DFT results

We ran HSE06 ΔSCF on r²SCAN+rVV10 geometries on a surface Zn atom (bonded to 2 O and 2 F, and to O of the adsorbate; 2.6 Å below the adsorbate-free surface's top heavy atom) beside reacted acetylacetone (enol) (split into C5H7O2 (on Zn) and H (on O)) on wurtzite ZnO(10-10) face after fluorination to 11.9 F atoms per nm² (0.75 nm⁻² coverage) (remark: its lab check passed, but had no case like this; the surface is metastable, as it has a lower form; its calibration, in a metal, may not carry over; other products may be lower) and found that its E_B(Zn 2p3/2) (adsorbate-free surface E_vac = 0, calibrated to one experimental line) is 1028.83 eV.